| Formula | System | Method | Remark | Result |
|---|---|---|---|---|
| reactant complex (RC) for SiCl(CH3)3 + Si(O)(OSiH3)3 → SiCl(CH2)(CH3)2 + Si(OH)(OSiH3)3 in the gas phase | doublet; second reactant: a molecular model of a non-bridging oxygen, which is an Si-O radical; surface modeled: silica | ωB97X-D3(BJ) | - | entropy at 298 K and 1 bar relative to the separated reactants -190.9 J/(mol K); total Hirshfeld charge on the first reactant's atoms 0.13 e; net spin population on the first reactant's atoms 0.06 |
| amorphous In-Ga-Zn oxide (In:Ga:Zn = 1:1:2) | O atom (bonded to 1 In, 1 Ga and 2 Zn; 2.43 Å from the defect) at an O vacancy (charge +2; the missing O was bonded to 2 In and 2 Zn; nearest metals In at 2.0 Å, Zn at 2.4 Å, In at 2.5 Å, Zn at 3.2 Å and Zn at 3.3 Å) | LAK on r2SCAN geometries | such values missed their lab check; a learned potential made the glass; includes a lasting rearrangement of the glass | quadrupole coupling C_Q of ¹⁷O -2.83 MHz |
| the gas-phase dissociative electron attachment e⁻ + PH2(NEt2) → PH(NEt2) + H⁻ | - | r2SCAN-D4//ωB97X-D3(BJ) | not checked against measurements | thermochemical threshold energy at 0 K 2.27 eV |
| monoclinic ZrO2 | point defect Se_{O}, charge 0, on the O site with 3 Zr at 2.05 to 2.16 Å, atom: Zr with 7 O at 2.05 to 2.32 Å and 1 Se at 3.39 Å, 3.4 Å from the defect | r²SCAN | - | Bader charge of Zr (ground state) 2.66 e; change in the Bader charge of Zr (from the perfect crystal) 0.00 e |
| aqueous conversion of [Fe(C6H4O2)(OH)(H2O)3] (distorted octahedral, sextet, ligand bound by 2 phenolic O) to [Fe(C6H5O2)(OH)2(H2O)3] (octahedral, sextet, ligand bound by 1 phenolic O, protonated at phenolic O) | balanced by liquid water; ligand, in any protonation state: catecholate | PBE0-D3(BJ)/SMD//B3LYP-D4 with no outer waters | not checked against measurements | standard Gibbs energy change at 25 °C 23.0 kJ/mol |
| Mo(N(CH3)2)* → Mo* + N(CH3)2* on Mo(321) | - | harmonic transition-state theory on rev-vdW-DF2 | this method missed its lab check on barriers | log10 of the forward rate constant in s⁻¹ (200 °C) 9.1; log10 of the forward rate constant in s⁻¹ (300 °C) 9.7; log10 of the forward rate constant in s⁻¹ (400 °C) 10.2; log10 of the backward rate constant in s⁻¹ (300 °C, per site at unit coverages) 6.5 |
| a-SiO2 with OH coverage of 4.1 nm⁻² | O atom (in a molecule with no bond to the surface; bonded to C; one of 6 alike) of intact adsorbed dicobalt hexacarbonyl tert-butylacetylene, coverage 0.69 per nm² | r2SCAN ΔSCF on r2SCAN+rVV10 geometries | its lab check passed, but had no case like this; one small patch, and a learned potential made the glass; the surface is metastable, as it has a lower form | core-level O 1s binding energy (from the vacuum level of the adsorbate-free surface, calibrated to one measured line) 538.93 eV; core-level O 1s binding-energy shift (relative to the substrate's own line) 0.72 eV; initial-state part of the O 1s shift (relative to the substrate's own line) 1.42 eV; final-state (screening) part of the O 1s shift (relative to the substrate's own line) -0.70 eV |
| reaction Si(O)HBr(g) → SiHBr(g) + O(g) | - | ωB97M-V//ωB97X-D3(BJ) | not checked against measurements | bond dissociation energy at 0 K 5.91 eV |
| [La(OH)4(H2O)3]⁻ in aqueous solution | capped trigonal prismatic, singlet | B3LYP-D4/C-PCM with 12 explicit outer waters | - | mean bond length from La to hydroxide 2.488 Å; mean bond length from La to water 2.757 Å; number of hydrogen bonds donated to the outer waters 9; number of hydrogen bonds accepted from the outer waters 11 |
| non-crystalline Si3N4 with 4.3 surface NH2 and 4.3 surface NH per square nanometer | reaction N-H* + Mo(MeCp)(CO)2(NO) → N-Mo(CO)2(NO)* + MeCpH (Mo(MeCp)(CO)2(NO) = dicarbonyl(methylcyclopentadienyl)(nitrosyl)molybdenum) at a full inhibitor layer of acetylacetone (enol) (bound by Hacac + NH2* → C5H7O2* + NH3; 3.4 per nm²), less one molecule per cell,, 1.16 nm² cell | rev-vdW-DF2//r2SCAN+rVV10 | not checked against measurements; an unconfirmed saddle; its edge-sharing tetrahedra may be unusually reactive; one patch of a glass that a learned potential made; the slab has a lower form | transition-state energy (relative to the separated reactants) 1.93 eV; activation barrier (from the adsorbed state) 2.66 eV; shift of the transition-state energy by the inhibitor (inhibited less uninhibited surface, each at its best site) 1.20 eV |
| amorphous indium-gallium oxide (2:1 In:Ga) | O atom (bonded to 2 In and 2 Ga at 2.00 to 2.17 Å), defect-free, quenched sample 2 | LAK on r2SCAN geometries | such values missed their lab check; a learned potential made the glass | quadrupole coupling C_Q of ¹⁷O 2.43 MHz |
| monoclinic (P21/c) Hf0.5Zr0.5O2 with La on 12.5% of the cation sites and Nb on 12.5% of the cation sites | stress-free, one quasi-random Hf12Zr12La4Nb4O64 cell | PBEsol | not checked against measurements | energy relative to the polar Pca21 phase -10.8 meV per formula unit |
| gas-phase reaction HfCl3(NEtMe) → HfCl3 + NEtMe | - | a collision-limit estimate on CCSD(T)//PBE0-D3(BJ) | not checked against measurements | log10 of an upper bound on the high-pressure rate constant in s⁻¹ (200 °C) -26.2; log10 of an upper bound on the high-pressure rate constant in s⁻¹ (300 °C) -18.3; log10 of an upper bound on the high-pressure rate constant in s⁻¹ (400 °C) -12.7 |
| gaseous Pd(MeCp)2 | - | ωB97M-V//PBE0-D3(BJ) | a ground state's spin is unsure | energy of the singlet relative to the triplet 1.9 kJ/mol |
| a-InGaZnO4 | O atom (of a hydroxyl; neighbours Ga at 1.95 Å (which has 4 O), Ga at 1.95 Å (5 O); H at 0.976 Å; 0.98 Å from the defect) at interstitial H (charge -1; as a hydroxyl; nearest metals Ga at 2.4 Å, Ga at 2.5 Å, Zn at 2.8 Å, Ga at 2.9 Å and Ga at 3.1 Å) | HSE06 ΔSCF on r2SCAN geometries | a learned potential made the glass; metals trap two of the electrons, and in HSE06 such forms are almost never as stable as charge +1; without the cell's charged background, about 0.2 eV higher per unit of positive charge | core-level O 1s binding-energy shift (relative to its element's mean in the defect-free film) 2.22 eV |
| O vacancy near the interface of an amorphous HfO2 layer on a MoS2 monolayer | 1.1 Å into the amorphous HfO2 from interface 1, at a site bonded to 2 Hf | TASK | one site in one model; one charge is only metastable; the defect moves or rebonds away from this site; not converged with the cell's size; a lower structure may be missing; the same calculation in HSE06 missed its lab check | transition level above valence band of monolayer MoS2 (+2/0) 2.93 eV |